Simulation summary

Calculations on tetragonal NaAg6Sn2 (P4/mmm) with PBEsol yield a B_0 of 59 GPa.
Calculations on tetragonal PtPdSi2 (P4/mmm) with PET-OMat-S (machine-learned potential) yield a B_0 of 167 GPa.
With PBEsol, we obtain for beta-CoAl a B_0 of 196 GPa. In experiments on it, the bulk modulus is 162 GPa (CsCl type).
With SevenNet-l3i5 (machine-learned potential), we obtain for monoclinic V2Fe3Ni4 (C2/m) a B_0 of 165 GPa.
Calculations on monoclinic Ga2Se3S2 (Cm) with r2SCAN yield a B_0 of 24 GPa.
Calculations on orthorhombic AuS2Cl (C2221) (at the lattice parameters of AuS2Br) with rev-vdW-DF2 yield a B_0 of 12 GPa.
Calculations on MgNb3Ir2NiIn2 (Amm2) (on the lattice of MgZr3Ir2NiIn2) with SevenNet-0 (machine-learned potential) (remark: doubtful: it relaxed to a cell whose proportions differ from the given one's by over 8%) yield a B_0 of 89 GPa.
With r2SCAN, we obtain for trigonal SnGe2O6 (P-31m) a B_0 of 232 GPa.